Simulation summary

Within DFT-PBEsol, orthorhombic CoNb5PtRu5 (Imm2) (remark: doubtful: the cell and its end members may not have kept one structure) is found to have an E_mix (ref. Nb5Ru6Pt and Nb5Co6Pt, both Immm) of -6.510 meV/atom. arsenopyrite-type IrN2 was studied in DFT-PBEsol, where its enthalpy of formation equals 0.19 eV atom⁻¹. O_i (q = 0) in tetragonal AgBi4Pd3Sr2 (P-4m2) (30-atom host supercell) was studied in DFT-PBEsol, where its electronic density of states near the Fermi level (within about 0.4 eV) equals 0.425 states/eV per atom. Within DFT-r2SCAN, C_i (q = 0) in monoclinic C5HfNb2Ta2 (C2/m) (30-atom supercell, elemental reference states) is found to have an E_f of 5.04 eV. Within TM, monoclinic CsI4 (P2_1/c) (remark: doubtful: it includes the strain energy of another functional's geometry) is found to have an enthalpy of formation of -0.96 eV atom⁻¹. Within DFT-PBEsol, tetragonal AgCuOTe (100) (P4/nmm) (3.8 Å slab) is found to have an electron work function of 5.01 eV. Within DFT-PBEsol, cubic AlCo2Ge (Fm-3m) is found to have an electronic density of states near the Fermi level (within about 0.4 eV) of 0.497 states/eV per atom, a spin polarisation near the Fermi level of 16.70 % and a maximum site-projected spin moment of 0.629 μ_B. As_O (site 1 of 3) in monoclinic B3LaO6 (C2/c) (1 of 36 replaced) was studied in r²SCAN+D4, where its total spin magnetic moment of the cell equals 1 μ_B and its maximum site-projected spin moment equals 0.278 μ_B. Ti_V in monoclinic F2NaO2V (P2_1) (1 of 4 replaced) was studied in DFT-PBEsol, where its substitutional energy equals 0.52 eV. A nanosheet of rhombohedral Hf2Se6Ta (R-3) (1L) was studied in HSE06+D3(BJ) (remark: doubtful), where its electron work function equals 4.92 eV. Within DFT-r2SCAN, Se substituting for Te (next to 3 Cd and 1 Hg) in MgCd2Hg4Te7 (Cm) (1 in 21) is found to have a substitutional energy of -0.25 eV. orthorhombic InZn5Zr6 (001) (Immm) (19.6 Å slab) was studied in DFT-r2SCAN, where its electron work function equals 3.96 eV. The (001) surface of Ti3MoIr (Cmcm) (6.6 Å film) was studied in DFT-PBEsol, where its electron work function equals 4.56 eV. Within DFT-r2SCAN, Hf_Nb (15-fold site) in monoclinic AlNb5Sn2 (C2/c) (1 of 20 replaced) (remark: doubtful: the cells may differ in a second way, such as a distortion that only some of them made, so their differences needn't come from the stated change) is found to have a cell length a of 11.92 angstrom, a lattice parameter b of 10.71 angstrom and a c-axis lattice parameter of 5.197 angstrom. Within DFT-PBEsol, Au4InSb3 (Cmmm) is found to have an electronic density of states near the Fermi level (within about 0.4 eV) of 0.417 states/eV per atom. Within DFT-HSE06, Cd_Ag in tetragonal Ag2MoPd9 (P4/mmm) (1 of 4 replaced) is found to have a substitutional energy of -1.28 eV. Within DFT-PBEsol, the (010) surface of Pt5NiGeSi2 (Amm2) (5.8 Å film) is found to have an electronic density of states near the Fermi level (within about 0.2 eV) of 0.448 states/eV per atom. V_Ac (q = 0) in a sheet of Ac2Br2Si (35-atom host supercell) was studied in DFT-PBEsol (remark: doubtful), where its total spin magnetic moment of the cell equals 1 μ_B. Within MS-B86bl, S_P (site 1 of 3) in tetragonal ordered Ga0.4Al0.6P (I-4m2) (1 of 25 replaced) (remark: doubtful: it includes the strain energy of another functional's geometry) is found to have a substitutional energy of 0.57 eV. orthorhombic NOZn2Zr4 (Amm2) was studied in DFT-r2SCAN, where its bulk modulus K equals 150 GPa. orthorhombic Ge3LaY (Cmcm) was studied in DFT (LDA), where its electronic density of states near the Fermi level (within about 0.2 eV) equals 0.546 states/eV per atom. orthorhombic In2LaS4 (Cmmm) was studied in DFT (LDA), where its electronic density of states near the Fermi level (within about 0.4 eV) equals 0.170 states/eV per atom. rhombohedral CuGa4Ir2Sr (R-3m) was studied in PET-OMat-S (machine-learned potential), where its lowest zone-centre optic mode frequency (negative when imaginary) equals 48.41 cm^-1. The (110) surface of YRhPdIn (F-43m) (9.4 Å film) was studied in DFT (LDA), where its electronic density of states near the Fermi level (within about 0.2 eV) equals 0.528 states/eV per atom. Within r²SCAN+D3(BJ), a sheet of ZrSnSe4 (Cmc21) (1 layer) is found to have an E_vac − E_CBM of 4.10 eV. Within rVV10, tetragonal PdTa (100) (P4/nmm) (4.9 Å slab) is found to have an electronic density of states near the Fermi level (within about 0.2 eV) of 0.961 states/eV per atom. trigonal AsCaMg2Sb (11-20) (P3m1) (6.7 Å slab) was studied in r²SCAN+rVV10, where its E_vac − E_CBM equals 3.41 eV. Within DFT (LDA), the (111) surface of vacancy-ordered double perovskite Cs2SnBr6 (Fm-3m) (12.5 Å film) (remark: doubtful: it includes the strain energy of another functional's geometry) is found to have a surface energy σ of 0.13 J m-2. Within HSE12, SrHfV2O8 (C2/m) is found to have a theoretical widest band gap in the vicinity of the Fermi level of 5.195 eV and a theoretical HOMO-LUMO energy gap ΔEHL of 5.195 eV. Within DFT-r2SCAN, Pb_Li in monoclinic LiMoO4Rb (Cc) (1 of 4 replaced) (remark: doubtful: the cell isn't fully relaxed) is found to have a substitutional energy of 4.34 eV. tetragonal Ru3Ta2 (I4/mmm) was studied in revTPSS, where its electronic density of states near the Fermi level (within about 0.4 eV) equals 0.674 states/eV per atom. A neutral Cu vacancy (site 1 of 3) in TiCu3O4 (P2/m) (32-atom cell) was studied in PBEsol+DMFT, where its largest long-lived d-shell local moment in the paramagnetic state equals 0.910 μ_B and its max. d-shell μ_inst equals 1.157 μ_B.